Computed values

A gold interstitial in β-Si3N4 (+1 charge state, 1 × 10²⁰ defects per cm³, excluding scattering by free carriers, isotropic average) was studied in PBEsol (partly with r2SCAN force constants) + T-matrix and Boltzmann transport (remark: the same calculation in r2SCAN missed its lab check on dopants that give free carriers; the defect's scattering is probably a little low; this method makes the pure crystal's conductivity far too high; a defect's relative effect may be much too large), where its decrease in the lattice contribution to the thermal conductivity at 300 K equals 41 %.